Calculated properties

## SrRh4Ga6 in P-6m2, neutral H interstitial, 33-atom cell
HSE12s results
near-Fermi-level density of states (DOS, window half-width ≈ 0.4 eV): 0.325 states/eV per atom

## HgZn2Se3 in Cc, As substituting for Se (site 2 of 3), 1 in 18
vdW-DF3-opt1 results
remark: doubtful: it includes the strain energy of another functional's geometry
energy of substitution: 1.60 eV

## Ni2Pt2Co in I4mm, Pt-site Au (next to 4 Co, 4 Ni and 4 Pt), sublattice concentration 1/10
PBEsol results
energy of substitution: 0.62 eV

## Au3Pd12Sb in P4/mmm, neutral Au vacancy (site 1 of 2), 32-atom supercell
r2SCAN results
average outward movement of the atoms coordinating the defect site: -0.058 Å
maximum displacement of a host atom from its unrelaxed position: 0.092 Å

## NbRbCl6 in R-3m
r2SCAN+rVV10 results
volume: 27.8 Å3/atom

## Pt2Fe in P6_3/mmc
PBEsol results
volume: 14.2 Å3/atom

## Nb4ZnAlC2 in P-6m2, P substituting for C, 1 in 8
r2SCAN results
near-Fermi-level density of states (DOS, window half-width ≈ 0.4 eV): 0.468 states/eV per atom

## TiSnS4 in P21/c
PET-OMAD-S (machine-learned potential) results
K_0: 86 GPa